## Heusler FeCo2Si, Rh_Co defect, site fraction 1/16
OFR2 results
remark: doubtful: it includes the strain energy of another functional's geometry
substitutional energy: 0.22 eV

## Co9Fe [P-6m2, hexagonal], C_Co defect (site 2 of 5), 11.1% C-doped
HSE06 results
remark: doubtful: the cell isn't fully relaxed
density of states within about 0.4 eV of the Fermi energy: 0.303 states/eV per atom
spin polarisation in the vicinity of the Fermi level: -30.91 %
total spin moment m_s of the cell: 17.29 μB
highest spin moment of any atom: 3.206 μB

## CuNiBa2 [R3m, rhombohedral], (11-20) facet, 6.4 Å thick film
HISS results
density of states within about 0.2 eV of the Fermi energy: 0.440 states/eV per atom

## Al3Rh2Ru [P4/mmm, tetragonal]
PBEsol results
density of states within about 0.4 eV of the Fermi energy: 0.312 states/eV per atom